Calculations on hexagonal Y3Ir2AgIn3 (P-62m, No. 189) with PET-OMat-S (machine-learned potential) yield an enthalpy of formation of -0.62 eV atom⁻¹.